crystal & symmetry & system & method & result \\
\hline
ScCo2Ga3 & Cmcm & - & MACE-MPA-0 (machine-learned potential) & shear modulus (Hill average) 45.46 GPa; Young's modulus (Hill average) 120.0 GPa; Poisson's ratio (Hill average) 0.319; longitudinal speed of sound in a polycrystal 4.960 km/s; transverse speed of sound in a polycrystal 2.555 km/s; elastic Debye temperature 347.1 K \\
Ag3SbTe4 & Pmn2_1 & - & HSE & computed widest gap near the Fermi level 0.836 eV; computed gap between filled and empty levels 0.248 eV \\
Zn5SSe2Te2 & I-4m2 & substitutional gold impurity at the zinc site (next to 4 Te), 1 in every 15 substituted & r²SCAN+D3(BJ)-ATM & substitution energy 1.65 eV \\
Cu5Si2S7 & P1 & Ag substituting for Cu (site 3 of 3), 1 in 10 & r²SCAN & density of states within about 0.4 eV of the Fermi level 0.436 states/eV per atom \\